First-principles data

## SeTeTi in P6_3mc, at the lattice parameters of ZrSeTe
r2SCAN+D3(BJ) results
remark: without LO-TO splitting
highest optical phonon frequency at Γ: 261 cm^-1

## TiMo2S4Se2 in P-3m1
r2SCAN+rVV10 results
remark: without LO-TO splitting
highest optical phonon frequency at Γ: 424 cm^-1

## Ge2NbO8Y in I-4m2
PBEsol results
remark: without LO-TO splitting
highest optical phonon frequency at Γ: 880 cm^-1

## In2LaMg6 in P4/mmm, at the lattice parameters of SrMg6In2
HSE06 results
remark: without LO-TO splitting
highest optical phonon frequency at Γ: 238 cm^-1

## In2PSb in P3m1
r2SCAN results
remark: without LO-TO splitting
highest optical phonon frequency at Γ: 313 cm^-1

## Cl2Mg2S in R-3m
r2SCAN+D3(BJ) results
remark: without LO-TO splitting
highest optical phonon frequency at Γ: 393 cm^-1

## CsPN2 in Fd-3m
GAM results
remark: without LO-TO splitting
highest optical phonon frequency at Γ: 1125 cm^-1

## Ga6InP7 in R3m, (0001) in-plane biaxial strain of +2%, no out-of-plane cell relaxation
r2SCAN results
remark: without LO-TO splitting
highest optical phonon frequency at Γ: 380 cm^-1

## AgLiO4Sr2 in P4/mmm, +3% strain along [001], no Poisson relaxation
HSE06 results
remark: without LO-TO splitting
highest optical phonon frequency at Γ: 603 cm^-1

## BaSn2Te3 in P-3m1
PBEsol results
remark: without LO-TO splitting
highest optical phonon frequency at Γ: 133 cm^-1

## CaF4Rb2 in I4/mmm
PBE0 results
remark: without LO-TO splitting
highest optical phonon frequency at Γ: 414 cm^-1

## NaGdSe2 in R-3m, -2.4% biaxial strain in the (0001) plane, other dimensions held
PBEsol results
remark: without LO-TO splitting
highest optical phonon frequency at Γ: 193 cm^-1

## ZrIrSb in F-43m
PET-OMat-S+D3(BJ) (machine-learned potential) results
remark: without LO-TO splitting
highest optical phonon frequency at Γ: 207 cm^-1

## AlAsGa2Te3 in Cm
PET-OMAD-S (machine-learned potential) results
remark: without LO-TO splitting
highest optical phonon frequency at Γ: 356 cm^-1

## MgSeTe2Zn2 in Imm2, shear strain of +2.25% between the [100] and [010] directions
PBEsol results
remark: without LO-TO splitting
highest optical phonon frequency at Γ: 271 cm^-1

## Al2V in P6/mmm
SevenNet-l3i5 (machine-learned potential) results
remark: without LO-TO splitting
highest optical phonon frequency at Γ: 435 cm^-1

## FeHfInIr in F-43m
PET-OMat-S (machine-learned potential) results
remark: without LO-TO splitting
highest optical phonon frequency at Γ: 197 cm^-1

## LiPdTiTl in F-43m
BEEF-vdW results
remark: without LO-TO splitting
highest optical phonon frequency at Γ: 399 cm^-1

## Ba2CuIr in R3m
HSE06 results
remark: without LO-TO splitting
highest optical phonon frequency at Γ: 178 cm^-1

## HfTaIn4 in P4/mmm
BLYP results
remark: without LO-TO splitting
highest optical phonon frequency at Γ: 153 cm^-1

## MgPb2I6 in C2/m, -1.5% uniaxial strain along [010]
rVV10 results
remark: without LO-TO splitting
highest optical phonon frequency at Γ: 194 cm^-1

## As3Cs2Mg4Na2P in I4mm, under an applied pressure of 2 GPa
r2SCAN results
remark: without LO-TO splitting
highest optical phonon frequency at Γ: 373 cm^-1

## AlInLa2 in P4/mmm
PBEsol results
remark: without LO-TO splitting
highest optical phonon frequency at Γ: 199 cm^-1

## AsCu3S4 in P-43m, under an applied pressure of 0.5 GPa
LDA results
remark: without LO-TO splitting
highest optical phonon frequency at Γ: 352 cm^-1